Simulation summary

Crystal	Symmetry	Case	Theory	Remark	Result
YMg2	Fd-3m	-	r²SCAN	-	spin polarization P of the electric current (P < 0 for minority spin) 0.00 %; minimum plasma frequency over all directions 3.77 eV; maximum directional plasma frequency ωp,max 3.77 eV; ρλ product 13.6 10⁻¹⁶ Ω m²; minimum ρλ over the transport axes 13.6 10⁻¹⁶ Ω m²; ρλ along the worst axis 13.6 10⁻¹⁶ Ω m²
rhombohedral B₂MgN₂TiV	R3m, #160	-	r²SCAN	the magnetic order is undecided	maximum magnetic moment on an individual atom 0.41 μ_B; μ_0M_s 0.00 T; absolute spin polarisation at the Fermi level 0.00 %; energy of the lowest non-ferromagnetic order relative to the ferromagnetic state -2 meV per magnetic atom
MnVO4	C2/m	-	r2SCAN+U	without LO-TO splitting	highest Γ-point phonon frequency 972 cm⁻¹
monoclinic AgCu₄Na₃O₈	C2/m, #12	temperature: 300	r2SCAN+U	-	maximum directional κL at 300 K from the r2SCAN+U phonon Boltzmann transport equation 25.87 W m⁻¹ K⁻¹; average lattice thermal conductivity of the isotopically pure crystal at 300 K (BTE, r2SCAN+U) 10.38 W m⁻¹ K⁻¹; relative weight of four-phonon processes in the scattering of heat-conducting phonons at 300 K (r2SCAN+U Boltzmann transport) 12.0 %; phonon mean free path at 50% cumulative lattice thermal conductivity at 300 K (BTE, r2SCAN+U) 13.8 nm; a-axis lattice thermal conductivity κ_lat at 300 K (r2SCAN+U, phonon BTE) 2.51 W m⁻¹ K⁻¹; r2SCAN+U phonon thermal conductivity in the b direction at 300 K from the Boltzmann transport equation 25.87 W m⁻¹ K⁻¹
monoclinic AgAsCuP₃	P2₁/c, #14	temperature: 300, mass of: Ag, mass: 6.9	Boltzmann equation in r2SCAN+rVV10, with Ag's mass set to 6.9	-	relative coherence contribution to the lattice thermal conductivity at 300 K (BTE, r2SCAN, one element's mass changed) 4.74 %; relative weight of four-phonon processes in the scattering of heat-conducting phonons at 300 K after changing the mass of one atomic species (r2SCAN Boltzmann transport) 10.0 %; phonon mean free path at 50% cumulative lattice thermal conductivity at 300 K (BTE, r2SCAN, one element's mass changed) 52.1 nm; κph,a (300 K, r2SCAN BTE, modified mass for one atomic species) 3.44 W m⁻¹ K⁻¹; κL along b at 300 K (r2SCAN, phonon BTE, modified mass for one element) 3.99 W m⁻¹ K⁻¹; κL along c at 300 K (r2SCAN BTE, mass of one atomic species changed) 4.01 W m⁻¹ K⁻¹
cubic B₆Mg₃Ni₂₀(311) surface	Fm3̄m, #225	no spin	GGA-PBEsol	-	surface formation energy 2.52 J/m2
monoclinic Lu₂MoO₆	P2/c, #13	temperature: 300	Boltzmann equation in r2SCAN+U	-	average lattice thermal conductivity at 300 K (r2SCAN+U) 4.40 W m⁻¹ K⁻¹; lattice thermal conductivity along the least conductive direction at 300 K (BTE, r2SCAN+U) 3.79 W m⁻¹ K⁻¹; r2SCAN+U Boltzmann-transport phonon thermal conductivity anisotropy factor (highest/lowest direction) at T = 300 K 1.35; mean relative phonon linewidth at 300 K (r2SCAN+U) 2.2 %; relative contribution of phonon coherences to the lattice thermal conductivity at 300 K (BTE, r2SCAN+U) 11.44 %
Zn3BeS4	R3m	-	HSE	-	theoretical direct band gap 3.83 eV
cubic Ga₄HfMg₃Ni₈	Pm3̄m, #221	-	r²SCAN	-	heat of formation -0.36 eV atom⁻¹
tetragonal O₄PtSn	I4₁md, #109	-	r²SCAN	-	lattice thermal conductivity along the a axis at 300 K from the Boltzmann transport equation with r2SCAN 16.69 W m⁻¹ K⁻¹; b-axis lattice thermal conductivity at 300 K from the Boltzmann transport equation with r2SCAN 16.69 W m⁻¹ K⁻¹; κph ∥ c (300 K, BTE, r2SCAN) 25.08 W m⁻¹ K⁻¹; κ-weighted median phonon MFP (r2SCAN, BTE, 300 K) 59.3 nm; κL (avg., isotopically pure, 300 K, r2SCAN-BTE) 19.82 W m⁻¹ K⁻¹; 4-phonon to total scattering rate ratio for heat-carrying modes (phonon BTE, r2SCAN, 300 K) 15.5 %
trigonal SbTe	P3̄m1, #164	-	r2SCAN+rVV10	-	width of the spectral range with hyperbolic behavior 0.00 eV; C*ab 3; CIE L* 88; a* (CIE 1976 L*a*b*) 1; CIELAB b* -3; total solar absorptance of a smooth, flat surface 32 %
monoclinic BaBiKO₆W	Cm, #8	-	r²SCAN	-	heat of formation -2.28 eV atom⁻¹
tetragonal Be₄Se₅Zn	I4̄, #82	temperature: 300, grain: 20	Boltzmann equation in r2SCAN	-	κl,avg (300 K, phonon BTE, r2SCAN) 25.62 W m⁻¹ K⁻¹; lowest principal lattice thermal conductivity at 300 K from the phonon Boltzmann equation with r2SCAN force constants 25.36 W m⁻¹ K⁻¹; ratio of largest to smallest principal lattice thermal conductivity at 300 K from the phonon Boltzmann equation at the r²SCAN level 1.02; mean phonon Γ/ω at 300 K (r2SCAN BTE) 0.44 %; proportion of κL due to wave-like phonon tunnelling at 300 K (Boltzmann equation, r2SCAN) 0.40 %; r2SCAN orientationally averaged lattice thermal conductivity κ_lat for 20 nm grains at 300 K 4.5 W m⁻¹ K⁻¹
orthorhombic Ca₆FeN₅	Pbcm, #57	-	HSE	-	theoretical direct band gap 1.62 eV
trigonal InSSe₂Zr(0001) surface	P3̄m1, #164	-	r2SCAN+D3	-	surface formation energy 0.16 J/m2
cubic CdHgIn₄Se₈	F4̄3m, #216	-	r2SCAN+rVV10	-	heat of formation -0.64 eV atom⁻¹